A 2D slab of trigonal Mn2NiO8 in P-3 (2L) was studied in LDA, where its largest local magnetic moment (spin contribution) equals 1.250 Bohr magnetons.
Within GGA-PBEsol, a (110) film of Y2NiIn (about 7 Å thick (on the ordered crystal's own axes), with Al for the outermost In) is found to have an average nearest-neighbor distance of 2.893 Å, a z_max − z_min of the atomic positions of 4.824 Å and a substituent–host nearest-neighbor distance in the film of 3.105 Å.
Within HSE, the (11-20) surface of AgAsO3 in R-3 (9.8 Å film) is found to have an EA of 4.76 eV.
Within LDA, the (10-10) surface of La3In2Ga in P-3m1 (4.7 Å film) (remark: doubtful: it includes the strain energy of another functional's geometry) is found to have an E_surf of 1.02 J m⁻².
tetragonal Ta2Co2AlSb in I-42d was studied in GGA-PBEsol, where its V/N equals 16.2 Å³ per atom.
Within r2SCAN+rVV10, the neutral Sb vacancy (8-fold site) in hexagonal La3ZrSb5 in P6_3/mcm (36-atom supercell, referenced to the pure elements) is found to have an energy of formation of 1.63 eV.
Within r2SCAN+D3(BJ)+SOC, a Sr-on-Ca substitution in CaGeO3 perovskite in Pnma (1/8 substitution) is found to have a ΔE_sub of 0.43 eV.
Within vdW-DF-C09, the (110) facet of cubic ZrNbRu2 in Fm-3m (d_slab = 4.5 Å) (remark: doubtful: it includes the strain energy of another functional's geometry) is found to have an E_surf of 2.34 J m⁻².
Within GGA-PBEsol, monoclinic ScGaAl8N10 in C2/m is found to have a hole conductivity effective mass (directional harmonic mean) of 0.576 m₀ and a ΔH_mix relative to GaAl4N5 (Immm) and ScAl4N5 (Immm) of -6.536 meV/atom.
Within r2SCAN+rVV10, the (110) facet of tetragonal InAl5 in P4/mmm (d_slab = 6.3 Å) is found to have an E_surf of 0.94 J m⁻².
Within HSE, the (110) facet of orthorhombic Co3Cu2Al8 in Cmmm (d_slab = 13.1 Å) (remark: doubtful: it includes the strain energy of another functional's geometry) is found to have an E_surf of 1.51 J m⁻².
The neutral Ga vacancy in tetragonal VRh2Ga in P4/mmm (32-atom supercell, referenced to the pure elements) was studied in MACE-MPA-0 (machine-learned potential), where its energy of formation equals 1.56 eV.